AlIn3Se4 in P1 was studied in r2SCAN+D4 (remark: doubtful: the cell and its end members may not have kept one structure), where its energy of mixing ΔE_mix (reference states: InSe and AlSe, both in space group C2/m) equals -2.901 meV per atom.